Calculations on AsBrCaSr (P4/mmm) with r2SCAN yield an atomic volume of 30 Å³ per atom.